Computed values

cubic Ge$_{2}$N$_{4}$Si (Fd$\bar{3}$m, No. 227) was studied in DFT-PBE, where its mass per unit volume equals 5.652 g/cm³, its average distance from each atom to its closest neighbor equals 1.867 Å, its lattice constant a equals 8.139 Å, its mean nearest-neighbour (NN) distance of germanium for a coordination number of 4 equals 2.007 Å and its mean nearest-neighbour (NN) distance of silicon for a coordination number of 4 equals 1.811 Å. The (001) surface of AlW2 (Fmmm) (19.6 Å film) was studied in DFT-PBE, where its E$_{vac}$ − E$_{F}$ equals 5.6 eV. Rb2KScH6 (Fm-3m) was studied in DFT-PBE, where its elastic stiffness c44 equals 10.58 GPa, its Poisson's ratio (Voigt–Reuss–Hill average) equals 0.228, its v$_{L}$ (polycrystal) equals 3.965 km/s, its polycrystalline shear wave velocity equals 2.355 km/s and its Debye temperature from elastic constants equals 289.6 K. Silicon at the arsenic position in rhombohedral AsF$_{6}$Na (substitution level 1/4) was studied in r2SCAN+rVV10, where its total spin moment m$_{s}$ of the cell equals 1 μB and its maximum local spin moment equals 0.157 μB.